Computed values

1. ThTe(110)/Ca3PN(110) junction: r2SCAN+rVV10 (remark: this method failed a lab check: work of separation) work of separation 1.15 J/m²